Calculated properties

4H-SiC (P6$_{3}$mc), vanadium incorporated on the Si sublattice paired with an interstitial H atom, 4H polytype, charge +2, C3v symmetry, atom: the defect's H, with 1 C and 1 V as neighbours by r²SCAN (remark: further local modes may be missing) → single-atom (Einstein) wavenumber (stiffest axis, with all other atoms held) 3042 cm-1, single-atom (Einstein) wavenumber (middle axis, with all other atoms held) 560 cm-1, single-atom (Einstein) wavenumber (softest axis, with all other atoms held) 549 cm-1
alpha-Al2O3 (R-3c), Zr on Al's site next to interstitial H, charge 0, C3 symmetry, atom: the defect's H, with 1 Zr, 1 Al and 3 O as neighbours by r²SCAN → single-atom (Einstein) wavenumber (stiffest axis, with all other atoms held) 2292 cm-1, single-atom (Einstein) wavenumber (middle axis, with all other atoms held) 1175 cm-1, single-atom (Einstein) wavenumber (softest axis, with all other atoms held) 1171 cm-1
sinoite (Si$_{2}$N$_{2}$O), N–vacancy defect pair (N$_\text{O}$–V$_\text{O}$), charge -1, Cs symmetry, atom: the defect's N, with 2 Si as neighbours by r²SCAN (remark: the structure may be metastable in r2SCAN) → single-atom (Einstein) wavenumber (stiffest axis, with all other atoms held) 1163 cm-1, single-atom (Einstein) wavenumber (middle axis, with all other atoms held) 484 cm-1, single-atom (Einstein) wavenumber (softest axis, with all other atoms held) 306 cm-1
c-Si, N–Se defect pair (N$_\text{Si}$–Se$_\text{Si}$), charge +1, C3v symmetry, atom: the defect's N, with 3 Si as neighbours by r²SCAN → single-atom (Einstein) wavenumber (stiffest axis, with all other atoms held) 616 cm-1, single-atom (Einstein) wavenumber (middle axis, with all other atoms held) 609 cm-1, single-atom (Einstein) wavenumber (softest axis, with all other atoms held) 352 cm-1